First-principles data

| formula | system | functional | remark | bond length of the newly formed O–Al bond in the product state [angstrom] |
|---|---|---|---|---|
| fluorinated α-Al2O3(0001) with 10.2 F/nm² | ligand transfer F* + Hacac → acac* + HF, which hands acac to a top Al atom (originally bonded to 2 O and 2 F), periodic surface cell, 1.37 nm² in area | r2SCAN+rVV10 | the starting site has a lower form | 1.79 |